Calculated properties

| Compound | Space group | Case | experimental value | Method | Remark | Result |
|---|---|---|---|---|---|---|
| trigonal TaCoNiAl | P3m1 | (3,3) superlattice | - | r2SCAN | - | calculated band gap Eg 0.00 eV |
| RuSi2 | P4/mmm | - | - | LDA | - | electronic DOS in a window of about ±0.4 eV centered on the Fermi energy 0.294 states/eV per atom |
| tetragonal Nb2Co4AlGa | P4/nmm | (2,2) superlattice | - | PBEsol | - | enthalpy of formation -0.40 eV atom⁻¹ |
| orthorhombic InSe (indium(II) selenide) | Pnnm | - | InSe (phase not stated): electron mass 0.143 m_e | PBEsol | doubtful: it relaxed to a cell whose proportions differ from the given one's by over 8% | conduction-band effective mass 0.15 mₑ |
| orthorhombic Hf2CdC | Cmcm | - | - | SOGGA | - | electronic DOS in a window of about ±0.4 eV centered on the Fermi energy 0.388 states/eV per atom |
| orthorhombic Co2Pt | Pnma | - | - | PBEsol | - | atomic volume 12.1 Å3/atom |
| orthorhombic Pd4Ag2AlGa | Pmmm | (1,1) superlattice | - | LDA | doubtful: it includes the strain energy of another functional's geometry | enthalpy of formation -0.52 eV atom⁻¹ |
| trigonal VCrN | P31m | (1,1) superlattice | - | r2SCAN | - | calculated band gap Eg 0.00 eV |